Computed values

transition-state theory on HSE06-D3(BJ)//r2SCAN+rVV10 predicts that the etch step (*O)2SiF2 + COF2(g) → (*O)SiF3 + *OCOF (COF2 breaking the Si-O back bond; once the site has reacted with 1 HF) on a-SiO2 surface at a coverage of 4.1 F nm⁻² (at the Si atom initially bonded to two F (1.56, 1.57 Å) and two O (1.60, 1.60 Å), 1.60 Å bond cleaved, 1.45 nm² surface cell) (remark: r2SCAN+rVV10 missed its lab check on barriers; one patch of a glass that a learned potential made; one site of one small amorphous model; the surface is metastable, as it has a lower form) has a log10 of the rate of crossing the barrier in s⁻¹ (from the gas at 1 Torr, per free site, 25 °C) of -30.4, a log10 of the rate of crossing the barrier in s⁻¹ (from the gas at 1 Torr, per free site, 250 °C) of -17.2, a log10 of the rate of crossing the barrier in s⁻¹ (from the gas at 1 Torr, per free site, 600 °C) of -10.0, a log10 of the rate constant of crossing the barrier in s⁻¹ (from the adsorbed state, 25 °C) of -24.3, a log10 of the rate constant of crossing the barrier in s⁻¹ (from the adsorbed state, 250 °C) of -9.1 and a log10 of the rate constant of crossing the barrier in s⁻¹ (from the adsorbed state, 600 °C) of -1.0.